First-principles data

The reaction Si-N + HCl → Si-Cl + H-N of one molecule with one Si-N bond in hydrogenated amorphous silicon carbonitride (SiCN:H) with 39% H (modelled as Si36N22C28H54) (at one 1.77 Å bond picked as typical, with the attacked Si bonded to 1 N and 3 C, and the leaving N to 3 Si at angles of 113° and 119° to the bond, before the molecule comes) was studied in r2SCAN+rVV10 (remark: the glass is a bond-switching model), where its Bader effective charge of the Si being attacked equals 2.87 e and its partial charge (Bader) on the leaving N equals -2.33 e.
Within r2SCAN+rVV10, the reaction Si-O + H2S → Si-SH + H-O of one molecule with one Si-O bond in SiO<sub>2</sub> with an amorphous structure (at one 1.64 Å bond picked for a low product, with the attacked Si bonded to 4 O, and the leaving O to 2 Si at an angle of 128° to the bond, in the product) (remark: a learned potential made the glass) is found to have a Bader effective charge of the Si being attacked of 3.12 e, a partial charge (Bader) on the leaving O of -1.48 e, a Bader charge on the S atom of the molecule of -0.60 e and a Bader charge q(H) of the transferred atom of 0.67 e.
Within r2SCAN+rVV10, the reaction Si-CH3 + H2O → Si-OH + CH4 of one molecule with one Si-CH3 bond in organosilicate glass (SiCOH) with one methyl group to each Si (modelled as Si22C22O33H66) (at one 1.84 Å bond picked as typical, with the attacked Si bonded to 3 O and 1 C, and the leaving C to 3 H and 1 Si at angles of 109°, 111° and 113° to the bond, in the product) (remark: the glass is a bond-switching model) is found to have a Bader effective charge of the Si being attacked of 3.25 e and a Bader charge on the O atom of the molecule of -1.45 e.
The reaction Si-N + H2 → Si-H + H-N of one molecule with one Si-N bond in amorphous Si<sub>40</sub>O<sub>40</sub>N<sub>18</sub>C<sub>10</sub>H<sub>14</sub> cell representing SiOCN with 11 at.% H (at one 1.77 Å bond picked as typical, with the attacked Si bonded to 1 O, 2 N and 1 C, and the leaving N to 3 Si at angles of 107° and 122° to the bond, at the transition state) was studied in r2SCAN+rVV10 (remark: the glass is a bond-switching model; the attacked bond doesn't fully break), where its Bader effective charge of the Si being attacked equals 3.00 e, its partial charge (Bader) on the leaving N equals -2.12 e, its QTAIM charge of the molecule's attacking H atom equals -0.55 e and its Bader charge q(H) of the transferred atom equals 0.37 e.
The reaction Si-OH + HCl → Si-Cl + H2O of one molecule with one Si-OH bond in OH-containing amorphous SiO<sub>2</sub> (OH/Si molar ratio 1/6, cell composition Si<sub>36</sub>O<sub>75</sub>H<sub>6</sub>) (at one 1.62 Å bond picked as typical, with the attacked Si bonded to 4 O, and the leaving O to 1 H and 1 Si at an angle of 114° to the bond, in the product) was studied in r2SCAN+rVV10 (remark: the glass is a bond-switching model), where its Bader effective charge of the Si being attacked equals 3.19 e and its Bader charge on the Cl atom of the molecule equals -0.76 e.
Within r2SCAN+rVV10, the reaction Si-N + H2 → Si-H + H-N of one molecule with one Si-N bond in amorphous SiN:H containing 20 at.% hydrogen (modeled as Si<sub>44</sub>N<sub>62</sub>H<sub>26</sub>) (at one 1.8 Å bond picked as typical, with the attacked Si bonded to 4 N, and the leaving N to 3 Si at angles of 113° and 140° to the bond, in the product) (remark: the glass is a bond-switching model) is found to have a Bader effective charge of the Si being attacked of 2.98 e, a partial charge (Bader) on the leaving N of -1.99 e, a QTAIM charge of the molecule's attacking H atom of -0.65 e and a Bader charge q(H) of the transferred atom of 0.43 e.
Within r2SCAN+rVV10, the reaction Si-N + H2O → Si-OH + H-N of one molecule with one Si-N bond in Hf<sub>2</sub>Si<sub>2</sub>O<sub>5</sub>N<sub>2</sub> with an amorphous structure (at one 1.78 Å bond picked for a low transition state and for a low product, with the attacked Si bonded to 3 O and 1 N, and the leaving N to 3 Si at angles of 116° and 120° to the bond, at the transition state) (remark: a learned potential made the glass) is found to have a Bader effective charge of the Si being attacked of 3.20 e, a partial charge (Bader) on the leaving N of -2.21 e, a Bader charge on the O atom of the molecule of -1.46 e and a Bader charge q(H) of the transferred atom of 0.68 e.
The reaction Si-Si + H2O → Si-OH + H-Si of one molecule with one Si-Si bond in silicon (amorphous, hydrogenated, 10 at.% H, cell formula H<sub>12</sub>Si<sub>108</sub>) (at one 2.35 Å bond picked as typical, with the attacked Si bonded to 4 Si, and the leaving Si to 4 Si at angles of 98°, 100° and 102° to the bond, at the transition state) was studied in r2SCAN+rVV10 (remark: a learned potential made the glass; other bonds change too; the highest of 3 saddles), where its Bader effective charge of the Si being attacked equals 0.09 e, its partial charge (Bader) on the leaving Si equals 0.13 e, its Bader charge on the O atom of the molecule equals -1.36 e and its Bader charge q(H) of the transferred atom equals -0.34 e.